Calculated properties

LaAlWO6 (P312) was studied in DFT (r2SCAN), where its formation energy per atom equals -3.1 eV per atom.

Cs3AgBr2 (I4/mmm) was studied in MACE-MPA-0 (machine-learned potential), where its softest optical mode frequency at q = 0 (negative if unstable) equals 18.34 cm⁻¹.

Within hybrid DFT (HSE06), EuPtSn2Si (I4mm) is found to have a cell volume per atom of 23 Å³ per atom.

Within r2SCAN+rVV10, Hf3NbNi2 (Fmm2) is found to have a cell volume per atom of 17 Å³ per atom.